gas-phase reaction CuCp(CO) → CuCp + CO by ωB97M-V//PBE0-D3(BJ) (remark: this method missed its lab check; unsure, as CCSD(T) disagrees) → bond dissociation energy at 298 K (as an enthalpy) 173.5 kJ/mol, Gibbs free energy of reaction at 298 K and 1 bar 128 kJ/mol, Gibbs free energy of reaction at 500 K and 1 bar 95 kJ/mol, Gibbs free energy of reaction at 700 K and 1 bar 63 kJ/mol
gold (Au) (Fm-3m), cleavage along the (111) plane, cleaved between atomic layers spaced 2.38 Å apart by r²SCAN (remark: not checked against measurements) → relaxed work of separation W_sep in the 1×1 surface cell (both surfaces combined) 1.752 J/m^2, unrelaxed work of separation (both surfaces combined) 1.76 J/m^2, σ_max of the rigid traction–separation curve 12.9 GPa, displacement jump at peak traction 0.45 angstrom, unrelaxed work of separation per bond broken 0.27 eV
amorphous SiO2 with 4.1 OH/nm², reaction [CH3O3S]* + Hf(NMe2)4 → NMe2* + [CH3O3S]Hf(NMe2)3 (Hf(NMe2)4 = tetrakis(dimethylamido)hafnium) at a full inhibitor layer of methanesulfonic acid (bound by MeSO3H + OH* → CH3SO3* + H2O; 3.4 per nm²), less one molecule per cell,, supercell area of 1.45 nm² by ωB97M-V//r²SCAN+rVV10 (remark: not checked against measurements; a higher saddle may lie on the way; an unconfirmed saddle; one patch of a glass that a learned potential made; the slab has a lower form) → E_TS relative to the separated reactants -0.70 eV, activation barrier from the adsorbed state 0.22 eV
wurtzite-structure Al0.75Sc0.25N with 8.33% of its cation sites occupied by B, +2% biaxially strained (0001) film, disorder represented by a single Al32Sc12B4N48 SQS, concerted polarization flip through the flat-layered hexagonal structure by r²SCAN+rVV10 → volume per cation at the transition state 20.61 Å³, lattice parameter ratio c/a of the transition-state structure 1.361, computed band gap E_g (at the transition state) 2.02 eV
amorphous InGaZnO4 of low density (5.24 g/cm³), O atom (neighbours Ga at 1.89 Å (which has 4 O), Ga at 2.00 Å (3 O), In at 2.16 Å (5 O); 2.86 Å from the defect) at an O vacancy (charge 0; the missing O was bonded to 1 Ga and 2 Zn; nearest metals Ga at 1.4 Å, Zn at 1.6 Å, Zn at 2.4 Å, Zn at 3.2 Å and In at 3.5 Å), 1 eV broadening, energy scale calibrated to ZnO's measured peak by r²SCAN with half a core hole (remark: such values missed their lab check; a learned potential made the glass) → O K-edge absorption onset at a cross section of 0.25 Mb 531.70 eV, O K-edge XAS centroid (528–548 eV) 538.40 eV, position of the 1st of 3 absorption peaks at the O K edge 534.0 eV, E_peak (O K-edge XAS, 2nd of 3 peaks) 536.2 eV, E_peak (O K-edge absorption, peak 3 of 3) 538.7 eV
loss of one Cl atom from adsorbed MoO2Cl2 to the Mo(321) surface, leaving MoO2Cl* and Cl*, at a hydrogen precoverage of 10.8 atoms per nm², A = 1.11 nm² by RPBE//rev-vdW-DF2 (remark: a pose with a barely broken bond is lower; an adsorbed state may be short-lived; it may split as it lands; the layer rearranges into a higher form than its reference, and a lower one may exist; the top lies below the separated reactants or products) → activation barrier relative to the adsorbed reactant -0.04 eV
S on the Mo site at the coincidence interface between tetragonal MoSi2(110) and N-terminated TiN(111), area per solute 0.71 nm², supercell with 4:9 surface cells, rotation angle 0.1°, in-plane strains in TiN of 0.9% and 0.6% by r²SCAN (remark: this method missed its lab check; an idealized interface, with no sites tried inside the TiN; the fracture surfaces are metastable; a lower, rearranged form isn't counted) → Rice-Wang ΔW_sep per solute, solute retained on the cleaved MoSi2 surface (< 0 embrittling) -3.13 eV, ΔW_sep/A, solute on the MoSi2 fracture surface -0.71 J/m^2
molybdenum phosphide (MoP) (P-6m2), freestanding 1.75-nm-thick (0001)-oriented thin film, 11 atomic layers, symmetric P termination by RPBE on rescaled r²SCAN geometries (remark: this method missed its lab check on elements' work functions) → work function 5.42 eV
clean RuAl(110) surface, O atom (in CO; bonded to C; one of 2 alike) of reacted dicobalt hexacarbonyl tert-butylacetylene (split into C10H9Co2O4 (on Al and Ru), 2 × CO (on Ru) and H (on Ru)), adsorbate coverage of 1.00 per nm² by r²SCAN on r²SCAN+rVV10 geometries (remark: other products may be lower) → Bader effective charge of oxygen in the ground state -1.16 e, q_Bader(O) with the core hole (hole charge included) -0.73 e, adsorbate's uptake of Bader electrons in response to core ionisation (overstates the charge transfer) 1.02
amorphous Al2O3 on amorphous InGaZn4O7, O atom (bonded to 2 Al at 1.79 to 1.83 Å and 1 Zn at 2.11 Å; 4.1 Å from the defect's centre; 0.6 Å into the amorphous Al2O3 from the interface) at an O vacancy with 2 N in place of 2 O beside it (charge +2; 1.2 Å into the amorphous Al2O3 from the interface) in a stack by PBEsol ΔSCF on HSE06 geometries (remark: atoms' shifts narrowly missed their lab check; one small model of the interface; includes a wider rearrangement of the stack) → O 1s chemical shift relative to the same atom in the absence of the defect 1.48 eV, O 1s initial-state shift referenced to the same atom without the defect 1.44 eV, ΔE_B^final(O 1s), screening term only, vs. the same atom without the defect 0.04 eV
amorphous InGaZnO_x (In/Ga/Zn molar ratio 1/1/2), O atom (of a hydroxyl; neighbours Zn at 1.95 Å (which has 4 O), Zn at 2.13 Å (4 O), In at 2.22 Å (6 O); H at 0.996 Å; 1.0 Å from the defect) at interstitial H (charge -1; as a hydroxyl; nearest metals Zn at 2.3 Å, Zn at 2.4 Å, In at 2.5 Å, Ga at 2.6 Å and Ga at 2.8 Å) by HSE06 ΔSCF on r²SCAN geometries (remark: a learned potential made the glass; it may ionize in a larger cell; metals trap two of the electrons, and in HSE06 such forms are almost never as stable as charge +1; without the cell's charged background, about 0.2 eV higher per unit of positive charge) → O 1s XPS binding energy shift vs. the mean over O atoms in the defect-free film 0.68 eV
CH4_ads on copper (111) by r²SCAN+rVV10//rev-vdW-DF2 (remark: the same calculation in rev-vdW-DF2 missed its lab check) → adsorption energy E_ads (negative = bound) -0.16 eV
an isolated pair of neutral Li and Co atoms, lowest electronic state found, relative to the separate atoms by scalar-relativistic MP2 (remark: not checked against measurements) → pair potential V(r) at r = 0.7 Å 58.61 eV, pair potential V(r) at r = 0.8 Å 33.64 eV, pair potential V(r) at r = 0.9 Å 19.77 eV, pair potential V(r) at r = 1 Å 12.44 eV, pair potential V(r) at r = 1.1 Å 8.079 eV, pair potential V(r) at r = 1.3 Å 3.222 eV
a-Si3N4 with 4.3 NH2/nm² and 4.3 NH/nm², reaction N-H* + Ru(tmm)(CO)3 → N-Ru(CO)3(tmm·H)* (Ru(tmm)(CO)3 = tricarbonyl(trimethylenemethane)ruthenium) at a full inhibitor layer of benzotriazole (bound by benzotriazole + NH2* → C6H4N3* + NH3; 3.4 per nm²), less one molecule per cell,, supercell area of 1.16 nm² by r²SCAN+rVV10 (remark: not checked against measurements; its edge-sharing tetrahedra may be unusually reactive; one patch of a glass that a learned potential made; the slab has a lower form) → energy of the adsorbed products relative to the separated reactants 0.49 eV
reaction Rh(C2H4)2(Cp)* → Rh(C2H4)(Cp)* + C2H4* on Al/Rh-terminated RhAl(110) by optB88-vdW//rev-vdW-DF2 (remark: this method puts whole depositions too far uphill) → reaction energy for separately adsorbed reactants and products -1.41 eV
Pca2₁ Hf0.5Zr0.5O2 with 6.25% Ce on the cation sites, single-domain (111) epitaxial film at -3% in-plane biaxial strain, single Hf15Zr15Ce2O64 SQS, 1 ∥ long axis, 3 ∥ polarization defined relative to the fluorite phase by r²SCAN+rVV10 (remark: not checked against measurements) → elastic stiffness constant C44 91 GPa, elastic stiffness constant C55 97 GPa, elastic stiffness constant C66 136 GPa